Calculated properties

## hexagonal BN, H in an interstitial position (H_i), exp. lattice, q = -1, C3v
DFT-r2SCAN results
length of the defect's H-B bond: 1.206 angstrom
total spin magnetic moment: 0 μ_B

## Si, complex formed by H in an interstitial position and substitutional B (H_i–B_Si), charge state 0, C_3v symmetry
PBEsol at r²SCAN's lattice results
length of the H–B bond at the defect center in a supercell of 64 lattice sites with single-k-point sampling: 1.323 angstrom

## 4H-SiC, complex formed by H in an interstitial position and substitutional B on the C site (H_i–B_C), 4H host, defect with charge 0 and Cs point-group symmetry
PBEsol at r²SCAN's lattice results
length of the defect's H-B bond: 1.205 angstrom